First-principles data

Calculations on the Oᵢ–Hf_Al center in alpha-Al₂O₃ (charge 0, spin 1/2, about C1 symmetry, nucleus: Al with 6 O at 1.83 to 2.03 Å, 1.91 Å from the atom with the most spin) with DD-PBE0 on HSE06 geometries (remark: this charge is never the stable one; the isotropic part lacks core polarization) yield a ²⁷Al isotropic hyperfine coupling constant of -12.4 MHz and a ²⁷Al anisotropic hyperfine constant b (A∥ = a + 2b) of 0.85 MHz.
With r²SCAN, we obtain for Ni at the coincidence interface of Ir(111) with Ta-terminated WC-type TaN(0001) (one solute atom per 1.02 nm², matched at 16:13 surface cells, rotated by 13.9°, TaN strained by 2.7% and 2.7%) (remark: not checked against measurements; an idealized interface, with no sites tried inside the TaN; the host has moments that may be an artifact; the conductor would break within itself first) a fracture-surface segregation energy of a solute from a substitutional site in bulk Ir to the TaN fracture surface, negative if bound of -0.49 eV.